First-principles data

Crystal  Space group  Case  Method  Remark  Result
monoclinic FeOPdSe  No. 6  -  PET-OMat-S (machine-learned potential)  doubtful  highest zone-centre vibration of the computed cell 462.5 cm⁻¹
monoclinic ordered Hf0.75Zr0.25O2  No. 15  -  SevenNet-l3i5 (machine-learned potential)  -  highest zone-centre vibration of the computed cell 699.0 cm⁻¹; energy relative to the P-4m2 order -1.265 meV/atom
tetragonal BaHf2O6Sr  No. 132  -  MACE-MPA-0 (machine-learned potential)  -  highest zone-centre vibration of the computed cell 775.0 cm⁻¹; energy relative to the I-42m order 2.352 meV/atom
orthorhombic AgGaS2  No. 31  fixed InGaS2 cell  DFT (r2SCAN)  -  highest zone-centre vibration of the computed cell 442.9 cm⁻¹
monoclinic N3NbTaTi  No. 15  -  PET-MAD-S 1.6 (machine-learned potential)  -  highest zone-centre vibration of the computed cell 583.7 cm⁻¹; energy relative to the Imm2 order -2.767 meV/atom
tetragonal O6RuSr2Zr  No. 127  -  MACE-MPA-0 (machine-learned potential)  -  highest zone-centre vibration of the computed cell 786.6 cm⁻¹; energy relative to the I4/m order 8.143 meV/atom
rhombohedral InNO3  No. 160  -  SevenNet-0 (machine-learned potential)  doubtful: it relaxed to a cell whose proportions differ from the given one's by over 8%  highest zone-centre vibration of the computed cell 1293 cm⁻¹
ZnO  R-3m  on the lattice of NiO  DFT (LDA)  -  highest zone-centre vibration of the computed cell 610.4 cm⁻¹
WCrO6  P4/n  -  PET-OMat-S (machine-learned potential)  -  highest zone-centre vibration of the computed cell 981.2 cm⁻¹
Mn2AuIn  P4/mmm  -  MACE-MPA-0 (machine-learned potential)  -  highest zone-centre vibration of the computed cell 182.8 cm⁻¹
tetragonal CsHgI6PdRb  No. 129  -  MACE-MPA-0 (machine-learned potential)  -  highest zone-centre vibration of the computed cell 187.1 cm⁻¹; energy relative to the I-4m2 order -0.250 meV/atom
tetragonal HfO6Sr2Zr  No. 127  -  MACE-MPA-0 (machine-learned potential)  -  highest zone-centre vibration of the computed cell 775.4 cm⁻¹; energy relative to the I4/m order 0.308 meV/atom
monoclinic ordered TiSi0.75Ge0.25  No. 12  -  PET-OMat-S (machine-learned potential)  -  highest zone-centre vibration of the computed cell 363.9 cm⁻¹; energy relative to the Fmmm order -4.720 meV/atom
face-centered cubic Pd  -  -  WC  -  highest zone-centre vibration of the computed cell 236.4 cm⁻¹
orthorhombic BNaO2  No. 38  -  MACE-MPA-0 (machine-learned potential)  -  highest zone-centre vibration of the computed cell 1533 cm⁻¹
orthorhombic ordered Mg0.5Hg0.5Te  No. 74  -  PET-MAD-S 1.6 (machine-learned potential)  -  highest zone-centre vibration of the computed cell 228.3 cm⁻¹; energy relative to the P4/mmm order 20.87 meV/atom